## titanium aluminum indium nitride Ti6AlInN2 (space group Fm-3m, #225)
HISS results
density of states within about 0.4 eV of the Fermi level: 0.726 states/eV per atom
highest zone-centre vibration of the computed cell: 623.3 cm⁻¹
energy of mixing from Ti3InN and Ti3AlN in the Pm-3m structure: 8.427 meV/atom

## Ti-Cd compound Ti2Cd (space group I4/mmm, #139)
LDA+SOC results
remark: without LO-TO splitting
highest zone-center phonon frequency: 279 cm⁻¹